First-principles data

We ran optB86b-vdW on an antiparallel bilayer of PtSe2 on HfSe2 in AbC CbA stacking (sites lettered from the bottom, anions in capitals, strained to a common lattice) (remark: not checked against measurements) and found that its dipole potential step (upper vacuum relative to lower vacuum) is 126.5 mV. When atomic Br adsorbed on bare Ru(0001) (coverage 0.99 per nm²) is calculated with vdW-DF2 (remark: the same calculation in r2SCAN+rVV10 missed its lab check), the adsorption energy, defined as E(adsorbate/surface) − E(surface) − E(free adsorbate) is -3.16 eV and the adsorption energy relative to ½ Br2 is -2.11 eV.